DFT results

Compound; System; Theory; Remark; min. stable charge state [e]
zircon-type HfSiO4; nitrogen–aluminum defect pair (N_O–Al_Si); HSE06; shallow levels aren't counted; -2